{"compound": "RuTaTiW", "space_group": "F-43m", "method": "AM05", "volume [Å³ per atom]": 15}
{"compound": "MoN₂Nb", "space_group": "Pmm2", "method": "DFT (PBEsol)", "phonon-limited resistivity at 300 K [μΩ cm]": 18}
{"compound": "zinc-blende BP", "space_group": "F-43m", "method": "WC", "electron effective mass [electron masses]": 0.31, "observed": "electron mass 0.67 m_e (zincblende, 300 K)"}
{"compound": "BCLi", "space_group": "P6₃/mmc", "system": "uniaxial strain ε = +1% along [1-100]", "method": "DFT (PBE)", "energy relative to the unstrained cell [meV/atom]": 1.387, "uniaxial stress, positive in tension [GPa]": 6.100}
{"compound": "rutile F₂Mg", "space_group": "P4₂/mnm", "system": "under 2 GPa pressure", "method": "DFT (PBEsol)", "change in volume [%]": -1.961}
{"compound": "AlIn", "space_group": "Fd-3m", "method": "DFT (PBEsol)", "remark": "doubtful", "mean Fermi velocity [10⁵ m/s]": 12.34}
{"compound": "AlN₂Y", "space_group": "P3m1", "system": "-3% biaxial strain parallel to (0001)", "method": "r2SCAN meta-GGA", "hole mass (harmonic mean over directions) [m_e]": 1.102}
{"compound": "cubic TeZn", "method": "revPBE", "computed band gap [eV]": 1.5, "observed": "band gap 2.25 eV (cubic, 300 K)"}